monoclinic Li4FeNbSi2O11 (Pm) / r2SCAN meta-GGA / calculated smallest valence-to-conduction band separation at the same k-point 1.81 eV
orthorhombic BeB2O4 (Pna2_1) / G0W0 with the Bethe-Salpeter equation (from r2SCAN) / lowest direct excitonic transition energy from G₀W₀ and the Bethe–Salpeter equation 10.73 eV / calculated E_b of the optical-gap exciton 1.27 eV
monoclinic Mo2GaMnCoLi3O8 (P2) / r2SCAN+U / largest atom-resolved magnetic moment 4.15 Bohr magnetons / μ_0M 0.15 T / lowest energy among non-FM spin configurations, referenced to FM -124.2 meV per magnetic atom
monoclinic MoCs8As14O4 (C2), (110)-oriented surface / r2SCAN+rVV10 / surface energy 0.19 J m⁻²
orthorhombic CoNa2O3 (Cmc2_1) / r2SCAN+U / shear modulus 22 GPa / E 60 GPa
Mg3Ni3Rh8Ga2 (Pm-3m), double counting: fixed, kelvin: 600 / PBEsol+DMFT at 600 K with a fixed double counting / relative DMFT spectral weight of the magnetic ions at the poorer gap edge (taken as 0 for no gap or a gap set by a wide band) 0.00 %
Bi2Pa2NpHfO12 (C2/m) / HSE06 hybrid DFT / calculated bandgap energy 3.44 eV
monoclinic ScFeSe3 (C2/m) / r2SCAN+rVV10 / ρ_calc 4.62 g/cc / energy relative to competing phases 77 meV/atom / cohesive energy E_c 4.55 eV atom⁻¹